Computed values

formula  symmetry  case  method  nearest-neighbour distance of P in the bulk, charge state +2 [Å]  Löwdin charge of P in the bulk, charge state +2 [e]
BP  F-43m  substitutional P on the B site at the P-core 30° Shockley partial, Burgers vector 1/6⟨112⟩, line along ⟨110⟩, glide plane (111), core structure: glide set, with its core atoms paired along the line, one defect per 12.8 Å of line  r2SCAN  2.16  0.34